LDA (VWN) gives Bi₂Te (P4/nmm) a density of states within about 0.2 eV of the Fermi level of 0.629 states/eV per atom.